DFT results

Formula, Symmetry, Functional, Remark, Energy relative to the I4/mcm structure [meV/atom]
TlSe, Fm-3m, DFT-LDA, doubtful, -34.32
orthorhombic SrRuO3 (monostrontium ruthenate), Cmcm, MS2, doubtful: it includes the strain energy of another functional's geometry, 61.88
orthorhombic SrHfO3 (strontium hafnium oxide), Cmcm, PET-OMat-S (machine-learned potential), -, -1.48
Al2Cu, P4/mmm, EAM (force field), -, 200.4
cubic perovskite lanthanum scandium oxide, -, r²SCAN+rVV10, doubtful: it includes the strain energy of another functional's geometry, 144.3
orthorhombic CsPbBr3 (caesium lead bromide), Amm2, PET-MAD-S 1.6 (machine-learned potential), -, 1.08